Computed values

- BiSb9 (space group Cm): r2SCAN+rVV10 Sb 5p orbital occupancy per atom 3.2, occupied Sb 5p band center relative to the Fermi level -3.42 eV
- CsLiRe<sub>2</sub>O<sub>8</sub> (space group #164): r2SCAN m<sub>e</sub>* (∥ ab) 7.3 mₑ, electron effective mass m<sub>e</sub>* along the c direction 9.6 mₑ
- YRhSbO (space group #129): r2SCAN average net Bader charge per Y atom 2.11 e, average net Bader charge per Rh atom -0.51 e, average net Bader charge per Sb atom -0.15 e, average net Bader charge per O atom -1.45 e
- LiLa<sub>4</sub>AuO<sub>8</sub> (space group #65): r2SCAN O 2p orbital occupancy per atom 4.8, mean energy of the filled oxygen 2p states measured from the valence band edge -1.58 eV
- Cl₆CuK₂Tl (space group I4/m): r2SCAN+rVV10 average volume per atom 25.3 Å³/atom
- Zr6FeCo5 (space group Cmmm): r2SCAN product of resistivity and electron mean free path along the least favourable axis 14.3 ×10⁻¹⁶ Ω m², degree of transport spin polarisation 36 %
- MoCr3N (space group Pm-3m): r2SCAN average spin moment per Cr atom including induced moments 1.1 Bohr magnetons
- LaMn<sub>2</sub>Si<sub>2</sub>B (space group #123): r2SCAN Fermi-level DOS projected onto La 5d orbitals (per eV per La atom) 0.34, Fermi-level DOS projected onto La 4f orbitals (per eV per La atom) 0.069, Fermi-level DOS projected onto Mn 3d orbitals (per eV per Mn atom) 0.40, Fermi-level DOS projected onto Si 3p orbitals (per eV per Si atom) 0.13, Fermi-level DOS projected onto B 2p orbitals (per eV per B atom) 0.14
- Ti4Ru3Ga (space group P4/mmm): r2SCAN imaginary dielectric function ε<sub>2</sub> (interband only) at 3 eV 26, imaginary dielectric function ε<sub>2</sub> (interband only) at 5 eV 13
- TiPtGa<sub>2</sub> (space group #63): r2SCAN net magnetic moment μ 0.12 Bohr magnetons per atom
- Er<sub>2</sub>SiBr<sub>2</sub> (space group #164): r2SCAN+rVV10 shifted to the HSE06 gap refractive index in the long-wavelength limit 3.70, electronic part of the relative permittivity (ε<sub>el</sub>) 13.7, refractive index at a wavelength of 589 nm 2.08, optical anisotropy Δn in the long-wavelength limit 1.438, birefringence at 589 nm 1.271, optical absorption edge at 1 μm⁻¹ (direct transitions only) 0.76 eV
- YMg<sub>2</sub>Au<sub>2</sub>Ga<sub>2</sub> (space group #166): r2SCAN E<sub>form</sub> -0.62 eV/atom